BEEF-vdW, on RPBE's structures gives the (110) surface of PrAg2In (space group Fm-3m) an adsorption energy of O by BEEF-vdW of -0.87 eV. BEEF-vdW, on RPBE's structures predicts that the PtTe2 (0001) surface (space group P-3m1, #164) has an adsorption energy of O by BEEF-vdW of 2.07 eV, an adsorption energy of OOH by BEEF-vdW of 4.28 eV and an adsorption energy of O less that of OOH by BEEF-vdW of -2.21 eV.